Calculated properties

With DFT (r2SCAN), we obtain for an Be atom occupying an Ta site in amorphous Ta36Si14N50 (mean over sites) (remark: a learned potential made the glass) an on-site magnetic moment of Be of 0.0 μB and a d_min(Be–X), X = any neighbouring atom of 1.65 Å.